AlBN2 in #31 (biaxial ε∥ = -1.5%, (001) plane) was studied in r2SCAN, where its lowest zone-center optical phonon frequency (negative if imaginary) equals 285.6 cm⁻¹, its average κL at room temperature equals 85.82 W m-1 K-1 and its direction-averaged lattice contribution to the thermal conductivity at room temperature with every element isotopically pure equals 88.00 W m-1 K-1.
TiTaCuC in #160 was studied in PBEsol, where its lowest zone-center optical phonon frequency (negative if imaginary) equals 113.5 cm⁻¹.
Within r2SCAN, Ga4NAs3 in #25 is found to have a lowest zone-center optical phonon frequency (negative if imaginary) of 73.78 cm⁻¹.
Within r2SCAN, Pb2MgSSe2 in #44 is found to have a lowest zone-center optical phonon frequency (negative if imaginary) of -33.85 cm⁻¹.
Within PBEsol, Ge2STe in Cm is found to have a lowest zone-center optical phonon frequency (negative if imaginary) of 59.77 cm⁻¹, an average κL at room temperature of 1.525 W m-1 K-1 and a direction-averaged lattice contribution to the thermal conductivity at room temperature with every element isotopically pure of 1.536 W m-1 K-1.
Within HSE06, WMoVCrC2 in #99 is found to have a lowest zone-center optical phonon frequency (negative if imaginary) of 129.6 cm⁻¹.
NbNi2Si2 in #139 was studied in AM05, where its lowest zone-center optical phonon frequency (negative if imaginary) equals 166.3 cm⁻¹.
Within SevenNet-l3i5 (machine-learned potential), PbCd5Se6 in C2/m is found to have a lowest zone-center optical phonon frequency (negative if imaginary) of 33.30 cm⁻¹.